Within HSE06, Ge5As4 (Pnma, no. 62) is found to have a theoretical band-gap energy of 1.9 eV.
The (11-20) surface of Ba5SrMg2Si4O16 (P3m1) was studied in r2SCAN, where its specific surface energy equals 0.9 J m-2.
TiMgTeO6 (P312, no. 149) was studied in r2SCAN, where its total magnetic moment per atom equals 0.0 Bohr magnetons per atom.
GaLuBaO2S2 (Pnma, no. 62) was studied in r2SCAN+rVV10, where its atomic volume equals 21 Å³/atom.
Within r2SCAN+rVV10, Ni3GeTe2 (P63/mmc) is found to have a total magnetic moment per atom of 0.0 Bohr magnetons per atom.
In4MgON4 (Imm2, no. 44) was studied in r2SCAN+rVV10, where its ρ equals 6.22 g cm⁻³, its energy relative to competing phases equals 86 meV atom⁻¹ and its cohesive energy equals 4.08 eV atom⁻¹.
Within r2SCAN+rVV10, PdGeTe3 (R-3m, no. 166) (spin-restricted) is found to have a heat of formation of -0.2 eV atom⁻¹.
ZnInGa2As3Te (Cmc21) was studied in r2SCAN+rVV10, where its bulk modulus B equals 63 GPa.